Computed values

* rhombohedral W₅Mo₂ (R3̄m, no. 166), neutral vacancy on the W sublattice (VW) (next to 4 Mo and 4 W), 28-atom host supercell: rMS-RPBEl electronic DOS in a window of about ±0.4 eV centered on the Fermi energy 0.513 states/eV per atom
* trigonal ordered PtS₀.₂Se₁.₈ (P3m1, no. 156), neutral vacancy on the Se sublattice (VSe) (site 9 of 9), 60-atom host supercell: rVV10 electronic DOS in a window of about ±0.4 eV centered on the Fermi energy 0.298 states/eV per atom
* RuIr3 (I4/mmm): r²SCAN+rVV10 electronic DOS in a window of about ±0.4 eV centered on the Fermi energy 0.838 states/eV per atom
* tetragonal CrCuAl₂ (P4/mmm, no. 123), neutral Al-on-Cr antisite (AlCr), 32-atom host supercell: DFT (PBEsol) electronic DOS in a window of about ±0.4 eV centered on the Fermi energy 0.531 states/eV per atom, DOS spin polarization near EF 5.01 %, cell spin magnetic moment 8.162 μ_B, max. atomic spin moment ms 1.578 μ_B
* tetragonal YCu₆Ge₂ (P4/mmm, no. 123): rMS-RPBEl electronic DOS in a window of about ±0.4 eV centered on the Fermi energy 0.319 states/eV per atom
* monoclinic NaZr₂TiF₁₁ (C2/m, no. 12), neutral O at an interstitial site (Oᵢ), 30-atom host supercell: DFT (PBEsol) electronic DOS in a window of about ±0.4 eV centered on the Fermi energy 0.185 states/eV per atom, DOS spin polarization near EF 96.11 %, cell spin magnetic moment 2 μ_B, max. atomic spin moment ms 0.898 μ_B
* Ca2Pt4Ga3Al (P-4m2), neutral Ca interstitial, 30-atom cell: DFT (PBEsol) electronic DOS in a window of about ±0.4 eV centered on the Fermi energy 0.394 states/eV per atom
* tetragonal ordered Mg₀.₂₅Cd₀.₂₅Hg₀.₅Te (P4mm, no. 99): LAK electronic DOS in a window of about ±0.4 eV centered on the Fermi energy 0.414 states/eV per atom
* monoclinic YZn₁₂ (C2/m, no. 12), Au dopant on a Zn site (AuZn) (site 3 of 3), sublattice concentration 1/24: DFT (PBEsol) electronic DOS in a window of about ±0.4 eV centered on the Fermi energy 0.235 states/eV per atom
* monoclinic TaWS₂Se₂ (Pm, no. 6), Cl dopant on a Se site (ClSe) (site 1 of 4), sublattice concentration 1/8: r²SCAN+D3(BJ) electronic DOS in a window of about ±0.4 eV centered on the Fermi energy 0.347 states/eV per atom
* monoclinic ordered In₀.₅Al₀.₅P₀.₅Sb₀.₅ (P2₁/m, no. 11): HSEsol electronic DOS in a window of about ±0.4 eV centered on the Fermi energy 0.240 states/eV per atom
* tetragonal InBi (indium bismuthide) (P4/nmm, no. 129): r2SCAN meta-GGA (remark: doubtful: it relaxed to a cell whose proportions differ from the given one's by over 8%) electronic DOS in a window of about ±0.4 eV centered on the Fermi energy 0.313 states/eV per atom
* orthorhombic In₇GeN₆As₂ (Pmm2, no. 25), distant dopant pair: r2SCAN meta-GGA electronic DOS in a window of about ±0.4 eV centered on the Fermi energy 0.110 states/eV per atom
* tetragonal Ti₈In (I4/mmm, no. 139): WC electronic DOS in a window of about ±0.4 eV centered on the Fermi energy 1.300 states/eV per atom
* tetragonal ordered Hf₀.₅Ti₀.₅IrCoZn (P4̄m2, no. 115): r2SCAN meta-GGA electronic DOS in a window of about ±0.4 eV centered on the Fermi energy 0.308 states/eV per atom
* trigonal Nb₆SnS₈ (P3̄, no. 147), O dopant on a S site (OS) (6-fold site), sublattice concentration 1/16: DFT (PBEsol) electronic DOS in a window of about ±0.4 eV centered on the Fermi energy 0.380 states/eV per atom